## platinum cobalt boride PtCoB2 [I-4m2]
GGA-PBE results
density: 12.17 g/cm³
mean distance to the nearest neighbour: 1.997 Å
lattice constant a: 3.166 Å
lattice constant c: 15.00 Å
mean distance from the Pt site to its 7 nearest neighbours: 2.351 Å

## beta-trisilicon tetranitride
GGA-PBEsol results
density: 3.179 g/cm³
mean distance to the nearest neighbour: 1.736 Å
lattice constant a: 7.625 Å
lattice constant c: 2.910 Å
mean distance from the Si site to its 4 nearest neighbours: 1.738 Å
measured: density = 3.19 g/cm³ (β, x-ray diffraction), a = 7.61, c = 2.91 Å (β)

## indium aluminum nitride In2AlN3 [Immm]
r²SCAN results
density: 7.345 g/cm³
mean distance to the nearest neighbour: 2.166 Å
lattice constant a: 3.133 Å
lattice constant b: 4.523 Å
lattice constant c: 9.528 Å
mean distance from the In site to its 6 nearest neighbours: 2.287 Å

## Cs2AuInBr6 [Fm-3m]
GGA-PBE results
density: 5.027 g/cm³
mean distance to the nearest neighbour: 3.022 Å
lattice constant a: 11.18 Å
mean distance from the Cs site to its 12 nearest neighbours: 3.952 Å